Compound, Case, Theory, Remark, Segregation energy from substitutional solution in bulk copper (negative when the solute is bound) [eV]
Zn segregated at the Σ7 (321)[-111] symmetric tilt grain boundary in fcc Cu, "solute swapped for a Cu atom 0.5 Å from the plane of the boundary, one per 0.96 nm² of boundary area", r²SCAN, this method missed its lab check, -0.10